| formula | case | method | remark | ΔE$_B$(O 1s, initial state) with respect to the pristine-film O average [eV] | initial-state ΔBE(O 1s) vs. the same atom without the defect [eV] |
|---|---|---|---|---|---|
| amorphous In-Ga-Zn oxide (In:Ga:Zn = 1:4:1) | O atom (bonded to 2 In and 2 Ga; to 1 In and 2 Ga without the defect; 3.36 Å from the defect) at an O vacancy holding one H (charge -1; as H on metal; the missing O was bonded to 1 In and 2 Ga; nearest metals In at 1.8 Å, Ga at 1.8 Å, Ga at 2.4 Å, Ga at 3.2 Å and Ga at 3.3 Å) | DFT (r2SCAN) | not checked against measurements; a learned potential made the glass; metals trap two of the electrons, and in HSE06 such forms are almost never as stable as charge +1; without the cell's charged background, about 0.2 eV higher per unit of positive charge; with the core hole its sign may differ | -0.23 | 0.08 |
| a-GaZnO (Ga:Zn = 1:5) | O atom (bonded to 4 Zn; 3.57 Å from the defect) at interstitial H (charge -1; as a hydroxyl; nearest metals Zn at 2.4 Å, Ga at 2.4 Å, Zn at 2.5 Å, Zn at 2.7 Å and Zn at 2.7 Å) | DFT (r2SCAN) | not checked against measurements; a learned potential made the glass; metals trap two of the electrons, and in HSE06 such forms are almost never as stable as charge +1; includes a lasting rearrangement of the glass; without the cell's charged background, about 0.2 eV higher per unit of positive charge; with the core hole its sign may differ | -0.56 | -0.57 |
| a-InGaO (In:Ga = 1:5) | O atom (bonded to 3 Ga; 3.70 Å from the defect) at interstitial H (charge +1; as a hydroxyl; nearest metals Ga at 2.4 Å, Ga at 2.6 Å, Ga at 2.7 Å, In at 2.8 Å and In at 2.9 Å) | DFT (r2SCAN) | not checked against measurements; a learned potential made the glass; without the cell's charged background, about 0.2 eV higher per unit of positive charge; with the core hole its sign may differ | 0.01 | 0.14 |
| amorphous In-Ga oxide (In:Ga = 1:2) | O atom (bonded to 3 Ga; 3.06 Å from the defect) at interstitial H (charge -1; as a hydroxyl; nearest metals Ga at 2.4 Å, Ga at 2.5 Å, Ga at 2.5 Å, In at 2.9 Å and Ga at 3.2 Å) | DFT (r2SCAN) | not checked against measurements; a learned potential made the glass; metals trap two of the electrons, and in HSE06 such forms are almost never as stable as charge +1; without the cell's charged background, about 0.2 eV higher per unit of positive charge; with the core hole its sign may differ | 0.04 | -0.02 |
| a-InZnO (In:Zn = 1:2) | O atom (bonded to 2 In and 2 Zn; 3.09 Å from the defect) at an O vacancy (charge +2; the missing O was bonded to 4 Zn; nearest metals Zn at 2.0 Å, Zn at 2.1 Å, Zn at 2.3 Å, Zn at 2.5 Å and Zn at 3.5 Å) | DFT (r2SCAN) | not checked against measurements; a learned potential made the glass; includes a lasting rearrangement of the glass; without the cell's charged background, about 0.2 eV higher per unit of positive charge; with the core hole its sign may differ | 0.14 | 0.05 |
| amorphous In-Ga-Zn oxide (In:Ga:Zn = 3:2:1) | O atom (bonded to 3 In; 3.66 Å from the defect) at an O vacancy (charge +2; the missing O was bonded to 4 In; nearest metals In at 2.3 Å, In at 2.5 Å, In at 2.6 Å, In at 2.9 Å and In at 3.2 Å) | DFT (r2SCAN) | not checked against measurements; a learned potential made the glass; without the cell's charged background, about 0.2 eV higher per unit of positive charge; with the core hole its sign may differ | 0.36 | 0.33 |
| a-InGaO (In:Ga = 1:1) | O atom (bonded to 2 In and 2 Ga; 3.66 Å from the defect) at an O vacancy holding one H (charge +1; as H on metal; the missing O was bonded to 2 In and 2 Ga; nearest metals Ga at 1.6 Å, In at 2.2 Å, In at 2.3 Å, Ga at 2.6 Å and Ga at 3.6 Å) | DFT (r2SCAN) | not checked against measurements; a learned potential made the glass; without the cell's charged background, about 0.2 eV higher per unit of positive charge; with the core hole its sign may differ | -0.12 | -0.03 |
| amorphous In-Ga oxide (In:Ga = 2:1) | O atom (bonded to 4 In; 3.77 Å from the defect) at an O vacancy (charge 0; the missing O was bonded to 3 In and 1 Ga; nearest metals In at 2.0 Å, In at 2.1 Å, In at 2.1 Å, Ga at 2.3 Å and Ga at 4.0 Å) | DFT (r2SCAN) | not checked against measurements; a learned potential made the glass; it may ionize in a larger cell; with the core hole its sign may differ | -0.16 | -0.05 |